DFT results

When OsSr₂H₆ (Fm3̄m) is calculated with r2SCAN, the bulk modulus is 54 GPa. We ran PBE on Ga₄Li (I4/m) and found that its bulk modulus is 46 GPa. When BaInPbH (P3m1) is calculated with r2SCAN, the bulk modulus is 34 GPa. When Tl₂Pt (I4/mcm) is calculated with r2SCAN, the bulk modulus is 66 GPa. We ran r2SCAN on Ir₂NiTa (Cmcm) and found that its bulk modulus is 306 GPa. We ran r2SCAN on NiPtHg4 (P4/mmm) and found that its bulk modulus is 93 GPa. When CoScGe (Pnma) is calculated with r2SCAN, the bulk modulus is 137 GPa. When BiCaLi (P6₃mc) is calculated with r2SCAN+rVV10, the bulk modulus is 36 GPa. When RhCo (Pm3̄m) is calculated with r2SCAN, the bulk modulus is 218 GPa. When Ir₂BaAs₂ (I4/mmm) is calculated with r2SCAN, the bulk modulus is 96 GPa. When SnAu₂K₂S₄ (Fddd) is calculated with r2SCAN, the bulk modulus is 18 GPa. We ran r2SCAN on Co₃Re₂Si (P6₃/mmc) and found that its bulk modulus is 340 GPa.